GaBAs$_{2}$ in R3m was studied in BEEF-vdW (remark: doubtful: the gap is so narrow that the bands may be crossed or inverted), where its calculated E$_{gap}$ equals 0.08 eV. Within DD-r2SCANH, Sr$_{2}$ZrTiO$_{6}$ in P4/mmm is found to have a calculated E$_{gap}$ of 3.82 eV.